initial complex of TaF₅ with Al(C₂H₅)₃ on the gas-phase ligand-exchange pathway to Ta(C₂H₅)F₄ + Al(C₂H₅)₂F, spin multiplicity 1 / ωB97X-D3(BJ) / entropy relative to the separated reactants at 298 K and 1 bar: -177.1 J/(mol K) / Ta–C bond length (additional bond between the reactants): 2.73 Å / Ta–C Mayer BO (additional inter-reactant bond): 0.25 / Σq_Hirshfeld (atoms of reactant 1): 0.05 e
bilayer of α-In2Se3-type Ga2Se3 (fourfold side up) on α-In2Se3-type Ga2Se3 (fourfold side down) midway between AbBcA BaCcB and AbBcA CbAaC stacking, stacking sequence read from the bottom up, capital letters denote anions / LDA (remark: not checked against measurements) / energy referenced to the AbBcA BaCcB stacking order: 18.79 meV per unit cell / spacing of the atomic planes bounding the van der Waals gap: 3.126 Å
wurtzite GaN with B on 8.33% of the cation sites, (0001) film at -2% biaxial strain, one quasi-random Ga44B4N48 cell, single domain / r2SCAN (remark: the same calculation in r2SCAN+rVV10 missed its lab check) / out-of-plane d33,f of a substrate-clamped film: 0.31 pm/V
gas-phase insertion pathway from GeH₄ + GeH₂ to GeH₃GeH₃ / ωB97X-D3(BJ) / bond length r(Ge–H) (reactant 1, reacting bond): 1.53 Å / Mayer bond order of the reacting Ge-H bond in the first reactant: 0.96 / q_Hirshfeld(Ge) in the first reactant: 0.24 e
Ru at the symmetric Σ7 [-111] tilt grain boundary on the (321) plane in bcc Mo, on a Mo site at a distance of 2.3 Å from the grain boundary plane, 1 solute atom per 0.93 nm² of boundary / r2SCAN (remark: this method missed its lab check) / segregation energy from substitutional solution in bulk molybdenum (negative when the solute is bound): -0.21 eV
bare Co(0001) surface, reaction Ru(tmm)(CO)3 → C7H5O3Ru* + H* (by C-H scission; Ru(tmm)(CO)3 = tricarbonyl(trimethylenemethane)ruthenium) at a full inhibitor layer of aniline (bound by aniline → C6H6N* + ½ H2; 2.0 per nm²), less one molecule per cell,, 1.47 nm² supercell, gas pressure 10 Pa / transition-state theory on r²SCAN+rVV10 (remark: not checked against measurements; from a constrained structure, not a true saddle; other bonds change too; the inhibitors move aside, over an unknown barrier; the top may be a constrained point on the way into the layer; with estimated vibrations) / log10 of the prefactor of the reaction from the adsorbed state in s⁻¹ at 250 °C: 12.7 / log10[k(250 °C)/s⁻¹] for the adsorbed precursor state reacting: 4.3
dissociative electron attachment to gas-phase FeCl₂(CO)₄ producing FeCl₂(CO)₃⁻ and CO / PBE0-D3(BJ)//ωB97X-D3(BJ) (remark: not checked against measurements) / 0 K thermochemical threshold energy: -2.12 eV
H at the coincidence interface of Mo(110) with Ti-terminated TiN(111), one solute atom per 0.98 nm², matched at 14:13 surface cells, rotated by 0.8°, TiN strained by 0.2% and -2.7% / RPBE (remark: the same calculation in r2SCAN missed its lab check; an idealized interface, with no sites tried inside the TiN) / Rice-Wang strengthening energy per solute atom (positive = strengthening, negative = embrittling), solute remaining on the TiN surface: -0.90 eV
Cl adsorbed on free-standing monolayer 1T-SnS₂ / r²SCAN+rVV10 (remark: such values missed their lab check) / trap level E_t − E_v (+/-): 1.32 eV / trap depth E_c − E_t (+/-): 0.63 eV / vacuum-aligned ε(+1/-1): -5.79 eV
A-type La₂O₃, C substituting for La, charge +3, spin 1, about C1 symmetry, nucleus: O with 1 C at 1.28 Å and 3 La at 2.67 to 3.18 Å, 3.13 Å from the atom with the most spin / HSE06 (remark: a lower, rearranged state exists; not fully relaxed) / smallest-magnitude principal value of the ¹⁷O hyperfine tensor: -3.14 MHz / intermediate-magnitude principal value of the ¹⁷O hyperfine tensor: -5.89 MHz / largest-magnitude principal value of the ¹⁷O hyperfine tensor: -14.7 MHz / core-polarization contribution to the ¹⁷O isotropic hyperfine coupling constant: 3.62 MHz
pristine TiN(100) after an uptake of 5.6 Cl atoms nm⁻², recoil ejection of Cl from the surface, Cl recoil perpendicular to and away from the surface, outermost site, 1 Cl–Ti surface bond, cell area 0.71 nm², 0 K / PBEsol on r²SCAN geometries (remark: not checked against measurements) / neutral Cl removal energy at frozen geometry: 4.27 eV
gaseous GaH2(NMe3)⁻, anion of: dihydrido(trimethylamine)gallium / ωB97M-V//ωB97X-D3(BJ) / multiplicity of the electronic ground state: 1
aqueous reaction Si(NHSiH₃)₂F-NHSiH₃ + H₂F₃⁻ (Si–N scission, SiN_x cluster model), associative attack at 1 molar etchant, with 3 more water molecules included explicitly / r²SCAN-D4/SMD//B3LYP-D4 (remark: this method missed its lab check; the change with temperature is unreliable; ωB97M-V's Si-N barriers are far below those from measured etch rates) / per-bond log10 TST rate (rate in s⁻¹) for 1 M etchant at T = 80 °C: 6.2
amorphous In-Ga-O with In:Ga = 3:1, Ga atom (bonded to 5 O; 3.88 Å from the defect) at an O vacancy holding one H (charge +1; as H on metal; the missing O was bonded to 1 In and 2 Ga; nearest metals Ga at 1.8 Å, Ga at 2.2 Å, In at 2.3 Å, In at 3.2 Å and Ga at 3.2 Å) / LAK on r²SCAN geometries (remark: such values missed their lab check; a learned potential made the glass) / quadrupole interaction constant C_Q of the ⁷¹Ga nucleus: 5.7 MHz
SiO₂ (amorphous, dried, strained and exposed Si, free OH: 1.4/nm²), N atom (bonded to H, C and N) of intact adsorbed 1,2,4-triazole, at a coverage of 0.69/nm² / r²SCAN ΔSCF on r²SCAN+rVV10 geometries (remark: not checked against measurements; one small patch, and a learned potential made the glass; the surface is metastable, as it has a lower form) / initial-state part of the N 1s shift (relative to N bonded to H, C and N in gaseous triazole): 2.30 eV
gaseous TaMe2, name: dimethyltantalum / ωB97X-D3(BJ) / zero-point energy correction: 1.830 eV
Si(001) 2×1 surface with the first layer replaced by Ge, without co-adsorbates, reaction GeH2* → Ge* + H2(g) (elimination from an adsorbed fragment; the group's H leaves with one of its own H atoms) bridging the two atoms of one dimer (Ge and Ge), A = 2.36 nm² per surface cell / transition-state theory on RPBE//r²SCAN+rVV10 (remark: not checked against measurements; the surface rearranged as it relaxed) / base-10 logarithm of the barrier-crossing rate constant in s⁻¹ at 400 °C: 6.4 / base-10 logarithm of the barrier-crossing rate constant in s⁻¹ at 600 °C: 7.9 / base-10 logarithm of the barrier-crossing rate constant in s⁻¹ at 800 °C: 8.9 / base-10 logarithm of the barrier-crossing rate constant in s⁻¹ at 1000 °C: 9.5
bare Ru(0001) surface, reaction Hf(NMe2)4 → Hf(NMe2)3* + NMe2* (Hf(NMe2)4 = tetrakis(dimethylamido)hafnium) at a full inhibitor layer of C6H6 (bound by C6H6 → C6H6*; 2.5 per nm²), less one molecule per cell,, 1.57 nm² supercell, gas pressure 10 Pa / transition-state theory on r²SCAN+rVV10 (remark: not checked against measurements; the inhibitors move aside, over an unknown barrier; the product can fall back, so it assumes a further step that takes 1 s; with estimated vibrations) / log10 of the site-normalized net reaction rate in s⁻¹ at 150 °C, with competing channels neglected: -5.2 / log10 of the site-normalized net reaction rate in s⁻¹ at 250 °C, with competing channels neglected: -8.0 / log10 of the site-normalized net reaction rate in s⁻¹ at 350 °C, with competing channels neglected: -9.9
amorphous Ga-Zn-O with Ga:Zn = 1:1, O atom (neighbours Ga at 1.85 Å (which has 4 O), Ga at 1.92 Å (4 O), Ga at 2.01 Å (5 O), Zn at 2.22 Å (4 O); 2.58 Å from the defect) at an O vacancy (charge +2; the missing O was bonded to 1 Ga and 3 Zn; nearest metals Ga at 2.1 Å, Zn at 2.2 Å, Zn at 2.2 Å, Zn at 2.2 Å and Ga at 3.0 Å) / HSE06 ΔSCF on r²SCAN geometries (remark: not checked against measurements; a learned potential made the glass; includes a lasting rearrangement of the glass; without the cell's charged background, about 0.2 eV higher per unit of positive charge) / O 1s binding energy relative to the average for oxygen in the defect-free film: 0.74 eV
V(SH) → V + SH (gas phase) / ωB97M-V//ωB97X-D3(BJ) (remark: not checked against measurements; a ground state's spin is unsure) / bond dissociation energy D_0: 3.13 eV
MoO₂(OH)-OMoO₂OH + 2 HF reaction (aqueous, Mo-O cleavage, MoO₃ cluster model), extra explicit H2O: 3, etchant: 1 mol/L, preassociated, pathway: metal binds incoming ligand first / ωB97M-V/C-PCM//B3LYP-D4 (remark: this method missed its lab check; includes the metal's uptake of water; the metal may hold too few waters; forms with a further bridge, which can be much lower, were left out) / Gibbs free energy of the third intermediate (bond intact, new non-water ligand on the metal) relative to the separated reactants at 25 °C: -39.5 kJ mol⁻¹ / relative Gibbs energy of the post-reaction complex (25 °C, separated reactants as zero): 4.7 kJ mol⁻¹
Σ19 [1-10](331) symmetric tilt boundary in CsCl-type RhAl / RPBE (remark: not checked against measurements) / work of separation: 2.30 J/m²
amorphous 2:1:3 indium-gallium-zinc oxide, O atom (bonded to 2 In and 2 Zn; 3.97 Å from the defect) at an O vacancy (charge 0; the missing O was bonded to 1 In and 2 Zn; nearest metals In at 1.2 Å, Zn at 2.3 Å, Zn at 2.4 Å, In at 3.0 Å and Zn at 3.1 Å) / HSE06 on r²SCAN geometries (remark: such values missed their lab check; a learned potential made the glass; includes a lasting rearrangement of the glass) / NQCC C_Q for ¹⁷O: 2.29 MHz
amorphous InGaZnO₄ generated with a cooling rate of 3 K/ps, O atom (bonded to 1 In, 1 Ga and 2 Zn at 1.86 to 2.51 Å), pristine structure from quench run 2 / LAK on r²SCAN geometries (remark: such values missed their lab check; a learned potential made the glass) / NQCC C_Q for ¹⁷O: -1.87 MHz
amorphous In-Zn-O with In:Zn = 1:3, O atom (neighbours Zn at 1.96 Å (which has 3 O), Zn at 1.98 Å (4 O), Zn at 2.05 Å (4 O), Zn at 2.18 Å (4 O); 2.46 Å from the defect) at an O vacancy (charge +1; the missing O was bonded to 4 Zn; nearest metals Zn at 1.9 Å, Zn at 2.1 Å, Zn at 2.3 Å, Zn at 2.4 Å and Zn at 3.4 Å) / HSE06 on r²SCAN geometries (remark: a learned potential made the glass; the structure isn't a minimum in HSE06; it may ionize in a larger cell; this form is never the stable one in HSE06) / local s spin magnetization inside the PAW sphere: 0.008 electrons / p spin population ρ_p inside the atom's PAW sphere: 0.035 electrons
gas-phase reaction Sb(SiMe3)3 + H2O → Sb(SiMe3)2(OH) + SiHMe3 / transition-state theory on r²SCAN-D4//PBE0-D3(BJ) (remark: not checked against measurements; the barrier from the reactants' complex may be much higher) / log10 of the pseudo-first-order rate constant in s⁻¹ at 100 Pa of co-reactant and 200 °C: -19.5 / log10 of the pseudo-first-order rate constant in s⁻¹ at 100 Pa of co-reactant and 300 °C: -15.5 / log10 of the pseudo-first-order rate constant in s⁻¹ at 100 Pa of co-reactant and 400 °C: -12.8
dissociation of GeCl⁺ into Ge and Cl⁺ in the gas phase / ωB97M-V//ωB97X-D3(BJ) (remark: not checked against measurements; an atom's spin-orbit lowering may be too small) / dissociation energy D_0: 9.75 eV
hydroxylated (0001) surface of wurtzite ZnO with 5.6 bridging OH groups per nm², surface O atom (bonded to H and Zn, and to Al of the adsorbate; 0.7 Å above the adsorbate-free surface's top heavy atom) beside the adsorbed product of the step O-H* + AlCl3 → O-AlCl2* + HCl, at a coverage of 0.92/nm² / HSE06 ΔSCF on r²SCAN+rVV10 geometries (remark: its lab check passed, but had no case like this; the slab has an unscreened polarization field; the slab's own field lowers the top's lines by roughly 0.2 eV against the substrate's; the product may have lower forms) / O 1s binding energy (referenced to the vacuum level of the adsorbate-free surface, calibrated to one measured line): 535.73 eV / E_B(O 1s) − E_B(substrate O 1s): 2.62 eV
slab model of the orthorhombic Pca21 ZrO₂ (001) surface (free-standing, 6 cation layers), polar c axis, 4 H₂O adsorbed on each surface per 27 Å² cell, surfaces labeled by the as-cut polarization / HSE06 on r²SCAN+rVV10 geometries (remark: the same calculation in r2SCAN+rVV10 missed its lab check; the film left that phase as it relaxed, and what it became depends on the search; rough, as the bare film leaves this phase) / binding energy per adsorbed H₂O relative to the pristine film (negative for favorable binding): -0.945 eV
amorphous In-Ga-Zn oxide (In:Ga:Zn = 5:1:3), O atom (bonded to 3 In; 2.99 Å from the defect) at interstitial H (charge -1; as H on metal; nearest metals Zn at 1.7 Å, In at 1.8 Å, Zn at 2.6 Å, Zn at 3.1 Å and Ga at 3.2 Å) / LAK on r²SCAN geometries (remark: such values missed their lab check; a learned potential made the glass; usually not the lowest form at this charge) / NQCC C_Q for ¹⁷O: 4.61 MHz
one Cr atom on free-standing pristine hexagonal bilayer SiO2 / rev-vdW-DF2 on r²SCAN+rVV10 geometries (remark: the same calculation in r2SCAN+rVV10 missed its lab check) / E_ads at the most favorable site, referenced to the isolated atom, positive for binding: 0.15 eV / energy at the penetration transition state, referenced to the free atom: 0.46 eV
interstitial Sr in amorphous InGaZnO₄, charge state +2, averaged over cells / r2SCAN (remark: a learned potential made the glass) / Bader charge of Sr at the migration saddle point: 1.58 e / saddle-point net spin moment for migration: 0 μ_B / nearest-neighbor distance of Sr at the transition state of migration: 2.25 Å / saddle-point strain energy of the amorphous network during migration: 4.17 eV